{"formula": "Sn-doped tetragonal Hf0.5Zr0.5O2 (P42/nmc) with 18.8% of the cation sites substituted", "case": "0 GPa, Hf13Zr13Sn6O64 quasirandom supercell, single configuration", "xc": "DFT-PBEsol", "remark": "not checked against measurements; the atoms moved further after the cell was relaxed, which leaves some stress", "min(apc, bpc, cpc) [Å]": 5.062, "middle pseudocubic lattice parameter [Å]": 5.075, "largest of the three pseudocubic cell lengths [Å]": 5.248}
{"formula": "(Ta, N)-codoped HfO2 in the antipolar Pbca structure (6.25% cation and 3.12% anion substitution, respectively)", "case": "0 GPa, Hf30Ta2O62N2 quasirandom supercell, single configuration", "xc": "DFT (LDA)", "remark": "not checked against measurements", "min(apc, bpc, cpc) [Å]": 4.943, "middle pseudocubic lattice parameter [Å]": 5.000, "largest of the three pseudocubic cell lengths [Å]": 5.170}
{"formula": "Sr-doped monoclinic ZrO2 (P21/c) with Sr on 3.12% of cation sites and charge-compensating vacancies on 1.56% of O sites", "case": "film constrained in plane to the (001) net of the polar phase, biaxially strained by +3%, own lowest-energy orientation, alloy modeled by one Zr31SrO63 SQS", "xc": "DFT-PBEsol", "remark": "not checked against measurements", "min(apc, bpc, cpc) [Å]": 5.121, "middle pseudocubic lattice parameter [Å]": 5.207, "largest of the three pseudocubic cell lengths [Å]": 5.425}
{"formula": "Y,Nb:HfO2, orthorhombic Pbcn, 3.12% Y + 3.12% Nb on cation sites", "case": "0 GPa, Hf30YNbO64 quasirandom supercell, single configuration", "xc": "DFT (LDA)", "remark": "not checked against measurements", "min(apc, bpc, cpc) [Å]": 4.891, "middle pseudocubic lattice parameter [Å]": 5.149, "largest of the three pseudocubic cell lengths [Å]": 5.643}
{"formula": "polar orthorhombic (Pca21) ZrO2 with Mg on 3.12% of the cation sites and compensating vacancies on 1.56% of the O sites", "case": "clamped to the polar phase's (001) plane at -3% biaxial strain, in its own lowest orientation, one quasi-random Zr31MgO63 cell", "xc": "r2SCAN+rVV10", "remark": "not checked against measurements", "min(apc, bpc, cpc) [Å]": 4.907, "middle pseudocubic lattice parameter [Å]": 5.103, "largest of the three pseudocubic cell lengths [Å]": 5.322}
{"formula": "(Ga, F)-codoped ZrO2 in the antipolar Pbca structure (12.5% cation and 6.25% anion substitution, respectively)", "case": "0 GPa, Zr28Ga4O60F4 quasirandom supercell, single configuration", "xc": "DFT (LDA)", "remark": "not checked against measurements", "min(apc, bpc, cpc) [Å]": 4.974, "middle pseudocubic lattice parameter [Å]": 5.025, "largest of the three pseudocubic cell lengths [Å]": 5.193}
{"formula": "HfO2 in the orthorhombic Pbcn structure with 18.8% Sb on the cation sublattice and 4.69% charge-compensating vacancies on the O sublattice", "case": "0 GPa, Hf26Sb6O61 quasirandom supercell, single configuration", "xc": "DFT-r2SCAN", "remark": "not checked against measurements", "min(apc, bpc, cpc) [Å]": 4.978, "middle pseudocubic lattice parameter [Å]": 5.243, "largest of the three pseudocubic cell lengths [Å]": 5.689}
{"formula": "Y-doped antipolar orthorhombic Pbca Hf0.5Zr0.5O2 with 6.25% Y on the cation sites and 1.56% charge-compensating O vacancies on the O sites", "case": "film constrained in plane to the (001) net of the polar phase, biaxially strained by +2%, own lowest-energy orientation, alloy modeled by one Hf15Zr15Y2O63 SQS", "xc": "DFT-PBEsol", "remark": "not checked against measurements", "min(apc, bpc, cpc) [Å]": 4.948, "middle pseudocubic lattice parameter [Å]": 5.151, "largest of the three pseudocubic cell lengths [Å]": 5.358}
{"formula": "Si-substituted ZrO2 in the antipolar orthorhombic Pbca structure (3.12% of cation sites) with uncompensated vacancies on 1.56% of the O sublattice", "case": "0 GPa, Zr31SiO63 quasirandom supercell, single configuration", "xc": "r2SCAN+rVV10", "remark": "not checked against measurements", "min(apc, bpc, cpc) [Å]": 5.026, "middle pseudocubic lattice parameter [Å]": 5.094, "largest of the three pseudocubic cell lengths [Å]": 5.265}
{"formula": "Hf0.5Zr0.5O2:Al,Y (P21/c monoclinic), Al on 6.25% and Y on 6.25% of cation sites, compensating vacancies on 3.12% of O sites", "case": "0 GPa, Hf14Zr14Al2Y2O62 quasirandom supercell, single configuration", "xc": "DFT-r2SCAN", "remark": "not checked against measurements", "min(apc, bpc, cpc) [Å]": 5.163, "middle pseudocubic lattice parameter [Å]": 5.186, "largest of the three pseudocubic cell lengths [Å]": 5.308}
{"formula": "12.5 cat.% Y-doped monoclinic (P21/c) HfO2 with charge-compensating vacancies on 3.12% of the oxygen sites and the dopants filling consecutive cation planes perpendicular to the c axis of the polar phase", "case": "supercell of Hf28Y4O62, σij = 0 for all components", "xc": "DFT-PBEsol", "remark": "not checked against measurements", "min(apc, bpc, cpc) [Å]": 5.128, "middle pseudocubic lattice parameter [Å]": 5.189, "largest of the three pseudocubic cell lengths [Å]": 5.283}
{"formula": "Zr-doped tetragonal HfO2 (P42/nmc) with 50% of the cation sites substituted", "case": "0 GPa, Hf16Zr16O64 quasirandom supercell, single configuration", "xc": "DFT-PBEsol", "min(apc, bpc, cpc) [Å]": 5.057, "middle pseudocubic lattice parameter [Å]": 5.057, "largest of the three pseudocubic cell lengths [Å]": 5.173}
{"formula": "lutetium and niobium co-doped ZrO2, monoclinic P21/c polymorph, 3.12% and 3.12% of cation sites respectively", "case": "0 GPa, Zr30LuNbO64 quasirandom supercell, single configuration", "xc": "DFT-PBEsol", "remark": "not checked against measurements", "min(apc, bpc, cpc) [Å]": 5.127, "middle pseudocubic lattice parameter [Å]": 5.211, "largest of the three pseudocubic cell lengths [Å]": 5.294}
{"formula": "La-doped antipolar orthorhombic Pbca Hf0.5Zr0.5O2 with 6.25% La on the cation sites and 1.56% charge-compensating O vacancies on the O sites", "case": "film constrained in plane to the (001) net of the polar phase, biaxially strained by -1%, own lowest-energy orientation, alloy modeled by one Hf15Zr15La2O63 SQS", "xc": "DFT-PBEsol", "remark": "not checked against measurements", "min(apc, bpc, cpc) [Å]": 5.010, "middle pseudocubic lattice parameter [Å]": 5.127, "largest of the three pseudocubic cell lengths [Å]": 5.219}
{"formula": "P21/c HfO2 containing clusters of neighboring substitutional Si atoms at an overall cation fraction of 12.5%", "case": "supercell of Hf28Si4O64, σij = 0 for all components", "xc": "r2SCAN+rVV10", "remark": "not checked against measurements; the monoclinic phase is strongly distorted", "min(apc, bpc, cpc) [Å]": 5.005, "middle pseudocubic lattice parameter [Å]": 5.053, "largest of the three pseudocubic cell lengths [Å]": 5.319}
{"formula": "antipolar orthorhombic (Pbca) Hf0.5Zr0.5O2 with Si on 6.25% of the cation sites", "case": "clamped to the polar phase's (111) plane at -3% biaxial strain, in its own lowest orientation, one quasi-random Hf15Zr15Si2O64 cell", "xc": "DFT-r2SCAN", "remark": "not checked against measurements", "min(apc, bpc, cpc) [Å]": 4.975, "middle pseudocubic lattice parameter [Å]": 5.034, "largest of the three pseudocubic cell lengths [Å]": 5.187}
{"formula": "orthorhombic antipolar ZrO2 (space group No. 61, Pbca) containing titanium on 3.12% of its cation sites", "case": "0 GPa, Zr31TiO64 quasirandom supercell, single configuration", "xc": "DFT-PBEsol", "remark": "not checked against measurements", "min(apc, bpc, cpc) [Å]": 5.011, "middle pseudocubic lattice parameter [Å]": 5.063, "largest of the three pseudocubic cell lengths [Å]": 5.240}
{"formula": "Ce-doped m-ZrO2 (P21/c), 6.25 cat% Ce", "case": "film constrained in plane to the (111) net of the polar phase, biaxially strained by +1%, own lowest-energy orientation, alloy modeled by one Zr30Ce2O64 SQS", "xc": "r2SCAN+rVV10", "remark": "not checked against measurements", "min(apc, bpc, cpc) [Å]": 4.984, "middle pseudocubic lattice parameter [Å]": 5.122, "largest of the three pseudocubic cell lengths [Å]": 5.340}
{"formula": "Dy-doped antipolar orthorhombic Pbca Hf0.5Zr0.5O2 with 6.25% Dy on the cation sites and 1.56% charge-compensating O vacancies on the O sites", "case": "0 GPa, Hf15Zr15Dy2O63 quasirandom supercell, single configuration", "xc": "DFT (LDA)", "remark": "not checked against measurements", "min(apc, bpc, cpc) [Å]": 4.985, "middle pseudocubic lattice parameter [Å]": 5.044, "largest of the three pseudocubic cell lengths [Å]": 5.206}
{"formula": "antipolar orthorhombic (Pbca) Hf0.5Zr0.5O2 with Al on 6.25% of the cation sites and compensating vacancies on 1.56% of the O sites", "case": "clamped to the polar phase's (001) plane at -3% biaxial strain, in its own lowest orientation, one quasi-random Hf15Zr15Al2O63 cell", "xc": "DFT-r2SCAN", "remark": "not checked against measurements", "min(apc, bpc, cpc) [Å]": 4.879, "middle pseudocubic lattice parameter [Å]": 5.103, "largest of the three pseudocubic cell lengths [Å]": 5.267}
{"formula": "Yb-doped monoclinic Hf0.5Zr0.5O2 (P21/c) with Yb on 12.5% of cation sites and charge-compensating vacancies on 3.12% of O sites", "case": "0 GPa, Hf14Zr14Yb4O62 quasirandom supercell, single configuration", "xc": "DFT-HSE06", "remark": "not checked against measurements", "min(apc, bpc, cpc) [Å]": 5.189, "middle pseudocubic lattice parameter [Å]": 5.196, "largest of the three pseudocubic cell lengths [Å]": 5.342}
{"formula": "Ce-doped tetragonal ZrO2 (P42/nmc) with 12.5% of the cation sites substituted", "case": "film constrained in plane to the (111) net of the polar phase, biaxially strained by 0%, own lowest-energy orientation, alloy modeled by one Zr28Ce4O64 SQS", "xc": "r2SCAN+rVV10", "remark": "not checked against measurements", "min(apc, bpc, cpc) [Å]": 5.126, "middle pseudocubic lattice parameter [Å]": 5.131, "largest of the three pseudocubic cell lengths [Å]": 5.247}
{"formula": "antipolar orthorhombic (Pbca) HfO2 with Sr on 6.25% of the cation sites and compensating vacancies on 3.12% of the O sites, with the dopants filling adjacent cation planes in turn, normal to the polar phase's b axis", "case": "supercell of Hf30Sr2O62, σij = 0 for all components", "xc": "r2SCAN+rVV10", "remark": "not checked against measurements", "min(apc, bpc, cpc) [Å]": 5.004, "middle pseudocubic lattice parameter [Å]": 5.105, "largest of the three pseudocubic cell lengths [Å]": 5.255}
{"formula": "Al,Nb:HfO2, orthorhombic Pbcn, 12.5% Al + 12.5% Nb on cation sites", "case": "0 GPa, Hf24Al4Nb4O64 quasirandom supercell, single configuration", "xc": "DFT-PBEsol", "remark": "not checked against measurements", "min(apc, bpc, cpc) [Å]": 4.835, "middle pseudocubic lattice parameter [Å]": 5.116, "largest of the three pseudocubic cell lengths [Å]": 5.649}
{"formula": "tetragonal (P42/nmc) HfO2 with N on 3.12% of the anion sites and compensating vacancies on 1.56% of the O sites", "case": "stress-free, Hf32O61N2 cell", "xc": "DFT-PBEsol", "remark": "not checked against measurements; the tetragonal cell is distorted, and is tetragonal only on average", "min(apc, bpc, cpc) [Å]": 5.055, "middle pseudocubic lattice parameter [Å]": 5.072, "largest of the three pseudocubic cell lengths [Å]": 5.145}
{"formula": "orthorhombic HfO2 (space group Pbca, antipolar)", "case": "pinned to the (111) surface mesh of the polar phase at +1% biaxial strain, own lowest-energy film orientation", "xc": "DFT-r2SCAN", "remark": "not checked against measurements", "min(apc, bpc, cpc) [Å]": 5.037, "middle pseudocubic lattice parameter [Å]": 5.081, "largest of the three pseudocubic cell lengths [Å]": 5.257}
{"formula": "V:ZrO2, tetragonal P42/nmc, 12.5% cation-site substitution with 3.12% cation-site vacancies as charge compensation", "case": "0 GPa, Zr27V4O64 quasirandom supercell, single configuration", "xc": "DFT (LDA)", "remark": "not checked against measurements; the tetragonal cell is distorted, and is tetragonal only on average", "min(apc, bpc, cpc) [Å]": 5.019, "middle pseudocubic lattice parameter [Å]": 5.021, "largest of the three pseudocubic cell lengths [Å]": 5.180}
{"formula": "Ti-doped m-ZrO2 (P21/c), 6.25 cat% Ti", "case": "0 GPa, Zr30Ti2O64 quasirandom supercell, single configuration", "xc": "r2SCAN+rVV10", "remark": "not checked against measurements", "min(apc, bpc, cpc) [Å]": 5.109, "middle pseudocubic lattice parameter [Å]": 5.210, "largest of the three pseudocubic cell lengths [Å]": 5.283}
{"formula": "P42/nmc tetragonal ZrO2, Er on 12.5% of cation sites, compensating O vacancies on 3.12% of O sites", "case": "0 GPa, Zr28Er4O62 quasirandom supercell, single configuration", "xc": "DFT-HSE06", "remark": "not checked against measurements", "min(apc, bpc, cpc) [Å]": 5.122, "middle pseudocubic lattice parameter [Å]": 5.123, "largest of the three pseudocubic cell lengths [Å]": 5.151}
{"formula": "tetragonal (P42/nmc) Hf0.5Zr0.5O2 with V on 6.25% of the cation sites and N on 3.12% of the anion sites", "case": "stress-free, one quasi-random Hf15Zr15V2O62N2 cell", "xc": "DFT-r2SCAN", "remark": "not checked against measurements", "min(apc, bpc, cpc) [Å]": 5.068, "middle pseudocubic lattice parameter [Å]": 5.076, "largest of the three pseudocubic cell lengths [Å]": 5.245}
{"formula": "P42/nmc tetragonal HfO2, In on 6.25% of cation sites, compensating O vacancies on 1.56% of O sites", "case": "film constrained in plane to the (111) net of the polar phase, biaxially strained by 0%, own lowest-energy orientation, alloy modeled by one Hf30In2O63 SQS", "xc": "DFT-PBEsol", "remark": "not checked against measurements; the tetragonal cell is distorted, and is tetragonal only on average", "min(apc, bpc, cpc) [Å]": 5.052, "middle pseudocubic lattice parameter [Å]": 5.073, "largest of the three pseudocubic cell lengths [Å]": 5.180}
{"formula": "Gd/Nb-codoped ZrO2 in the antipolar Pbca phase, 12.5 cation% Gd and 12.5 cation% Nb", "case": "0 GPa, Zr24Gd4Nb4O64 quasirandom supercell, single configuration", "xc": "DFT-PBEsol", "remark": "not checked against measurements", "min(apc, bpc, cpc) [Å]": 5.046, "middle pseudocubic lattice parameter [Å]": 5.099, "largest of the three pseudocubic cell lengths [Å]": 5.262}